orthorhombic Li4Ba3Sb4 [Immm]
functional: HSE06+SOC
intrinsic a-axis conductivity normalised by the relaxation time τ at 300 K: 1.5 ×10¹⁸ per Ω m s
intrinsic a-axis conductivity normalised by the relaxation time τ at 600 K: 4.5 ×10¹⁸ per Ω m s
intrinsic a-axis conductivity normalised by the relaxation time τ at 900 K: 8.1 ×10¹⁸ per Ω m s
intrinsic electrical conductivity in the b direction divided by the relaxation time at 300 K: 3.6 ×10¹⁸ per Ω m s
intrinsic electrical conductivity in the b direction divided by the relaxation time at 600 K: 11 ×10¹⁸ per Ω m s
intrinsic electrical conductivity in the b direction divided by the relaxation time at 900 K: 18 ×10¹⁸ per Ω m s

rhombohedral molybdenum dioxide [R3m], at 300 K
functional: r²SCAN+U+rVV10
a-axis lattice thermal conductivity: 200 W m-1 K-1
lattice thermal conductivity along the b axis: 200 W m-1 K-1
lattice thermal conductivity along the c axis: 4.8 W m-1 K-1

trigonal CaSnWO6 [P-31c], at 300 K
functional: r2SCAN meta-GGA
κL along a in a single 100 nm grain: 4.2 W m-1 K-1
κL ∥ b (within one 100 nm grain): 4.2 W m-1 K-1
intragranular κ_lat along the c axis (grain size 100 nm): 2.2 W m-1 K-1

U2OsAl3 [P63/mmc]
functional: r2SCAN meta-GGA
vibrational Helmholtz free energy at 50 K: 34 meV/atom
vibrational Helmholtz free energy at 100 K: 30 meV/atom
vibrational Helmholtz free energy at 200 K: 11 meV/atom
vibrational Helmholtz free energy at 298 K: -18 meV/atom
vibrational Helmholtz free energy at 600 K: -150 meV/atom
vibrational Helmholtz free energy at 1000 K: -384 meV/atom

inverse spinel zinc orthostannate [Imma]
functional: r2SCAN meta-GGA
rms atomic displacement of zinc per Cartesian direction at 0 K: 0.041 angstrom
rms atomic displacement of tin per Cartesian direction at 0 K: 0.031 angstrom
rms atomic displacement of oxygen per Cartesian direction at 0 K: 0.053 angstrom

tetragonal Cu4HfSe4 [I-42m], at 300 K
functional: r2SCAN meta-GGA
frequency below which phonons contribute 50% of κL: 30 1/cm
frequency below which phonons contribute 90% of κL: 68 1/cm

rhombohedral CuAl2Cr3S8 [R3m]
functional: r2SCAN meta-GGA
maximum phonon wavenumber: 461 1/cm
highest zone-centre LO frequency: 457 1/cm
mean vibrational frequency: 263 1/cm
equivalent Debye temperature for the first phonon frequency moment: 505 K
width of the largest phonon bandgap: 0 1/cm
zero-point vibrational energy: 49.0 meV/atom

rhombohedral lead sesquioxide [R-3], valence-band holes
functional: HSE06+SOC
thermopower S with 1e+18 carriers/cm³ at 900 K: 761 uV/K
thermopower S with 1e+19 carriers/cm³ at 900 K: 563 uV/K
thermopower S with 1e+20 carriers/cm³ at 900 K: 364 uV/K
thermopower S with 1e+21 carriers/cm³ at 900 K: 166 uV/K

orthorhombic NaLi2AsO4 [Pmn2_1]
functional: r2SCAN meta-GGA
energy above hull (E_hull): 0.0 meV/atom
cohesion energy: 4.33 eV/atom
density: 3.21 g/cm³

trigonal Y2AlF9 [P-3m1], conduction-band electrons
functional: HSE06+SOC
thermopower S with 1e+18 carriers/cm³ at 900 K: -581 uV/K
thermopower S with 1e+19 carriers/cm³ at 900 K: -384 uV/K
thermopower S with 1e+20 carriers/cm³ at 900 K: -196 uV/K

trigonal scandium(III) telluride [P-31c], valence-band holes
functional: HSE06+SOC
maximum PF/τ at 300 K: 3.5 ×10¹⁰ W/(m K² s)
maximum PF/τ at 600 K: 10 ×10¹⁰ W/(m K² s)
maximum PF/τ at 900 K: 18 ×10¹⁰ W/(m K² s)

orthorhombic Ba5(BO3)3Cl [C222_1]
functional: r2SCAN meta-GGA
remark: without LO-TO splitting
top zone-centre optical mode: 1270 1/cm

La2AlN3 [C2/c]
functional: r2SCAN meta-GGA
pressure coefficient of the highest-frequency mode: 7.3 cm-1/GPa
mode Grüneisen parameter γ of the highest optical phonon: 1.09
lowest mode Grüneisen parameter γi, excluding modes below 50 cm-1: 0.51
bulk modulus of elasticity: 131 GPa

orthorhombic BaSrSnSe4 [Ama2]
functional: r²SCAN and r²SCAN+rVV10
remark: has imaginary modes
ε_inf: 5.43
index of refraction (n): 2.33
optical anisotropy Δn: 0.079
normal-incidence reflectance below the band gap: 0.159
electronic polarizability: 32.1 Å³ per formula unit
highest longitudinal-optic (LO) polar mode frequency: 256 1/cm

monoclinic Li2NiO3 [C2/m]
functional: r²SCAN+U
vibrational Helmholtz free energy at 50 K: 80 meV/atom
vibrational Helmholtz free energy at 100 K: 80 meV/atom
vibrational Helmholtz free energy at 200 K: 75 meV/atom
vibrational Helmholtz free energy at 298 K: 65 meV/atom
vibrational Helmholtz free energy at 600 K: 2 meV/atom
vibrational Helmholtz free energy at 1000 K: -138 meV/atom

rhombohedral BiFeIn2O6 [R3]
functional: r²SCAN+U
O c-axis RMS displacement at 298 K: 0.093 angstrom
rms displacement of O perpendicular to c at 298 K: 0.082 angstrom

tetragonal DyCoIn5 [P4/mmm]
functional: r2SCAN meta-GGA
percentage lattice strain Δa/a at 1% volume dilatation: 0.34
Δc/c (%) per 1% ΔV/V: 0.31

trigonal zinc sulfide [P3m1]
functional: r2SCAN meta-GGA
frequency of the strongest Raman-active phonon: 275 1/cm
Raman peak area percent (strongest line): 24
differential Raman cross section per unit volume of the strongest line: 9.3 ×10⁻⁹ per cm per sr
total Raman scattering efficiency: 39 ×10⁻⁹ per cm per sr
orientationally averaged clamped-ion permittivity: 5.42
measured: ZnS (phase not stated): electronic permittivity = 5.14 (298 K)

cubic Ca6ZrO8 [Fm-3m]
functional: r2SCAN meta-GGA
maximum phonon wavenumber: 611 1/cm
mean vibrational frequency: 310 1/cm
equivalent Debye temperature for the first phonon frequency moment: 595 K
width of the largest phonon bandgap: 12 1/cm
zero-point vibrational energy: 57.6 meV/atom
specific heat at constant volume at 298 K: 0.668 J g⁻¹ K⁻¹

half-Heusler LiMgBi
functional: r²SCAN+rVV10
average on-site force constant of Li: 28 N/m
average on-site force constant of Mg: 63 N/m
average on-site force constant of Bi: 89 N/m

hexagonal Ca3As2P [P-62m], valence-band holes
functional: r²SCAN+SOC
remark: The undoped crystal's own electrons and holes change the coefficient by 10 μV/K or more up to 10¹⁹ per cm³ at 300 K, up to 10²⁰ at 600 K and up to 10²⁰ at 900 K, and the second set's often at heavier doping and lower temperature too. Those values, of which some even have their sign reversed, hang on the gap, and on giving electrons and holes the same relaxation time. r2SCAN usually makes a gap too narrow. HSE06 gives these bands a gap of 0.37 eV
thermopower S with 1e+18 carriers/cm³ at 600 K: -164 uV/K
thermopower S with 1e+19 carriers/cm³ at 600 K: -108 uV/K
thermopower S with 1e+20 carriers/cm³ at 600 K: 134 uV/K
thermopower S with 1e+21 carriers/cm³ at 600 K: 57 uV/K

EuOF [R-3m]
functional: r²SCAN and HSE06
frequency of the strongest IR mode: 371 1/cm
integrated molar absorption coefficient of the strongest IR band: 613 km/mol
total IR intensity: 1471 km/mol
highest longitudinal-optic (LO) polar mode frequency: 547 1/cm

tetragonal CdZnO2 [P-4m2], valence-band holes
functional: HSE06+SOC
maximum PF/τ at 300 K: 13 ×10¹⁰ W/(m K² s)
maximum PF/τ at 600 K: 44 ×10¹⁰ W/(m K² s)
maximum PF/τ at 900 K: 76 ×10¹⁰ W/(m K² s)

rhombohedral Mg3MoO6 [R3]
functional: r2SCAN meta-GGA
Eg (r2SCAN, 300 K): 1.96 eV